DFT results

Calculations on orthorhombic Al1 As2 In3 P2 (Amm2, No. 38) with LDA (remark: doubtful: it includes the strain energy of another functional's geometry) yield a formation energy from the elements of -0.27 eV/atom.

Calculations on monoclinic Ag2 Cd1 Ge1 Se2 Te2 (C2, No. 5) (under biaxial strain of +1.5% in the (100) plane, other dimensions fixed) with PET-OMAD-S (machine-learned potential) yield an elastic strain energy of 3.813 meV per atom and a half-trace of the in-plane stress tensor (compression negative) of 1.390 GPa.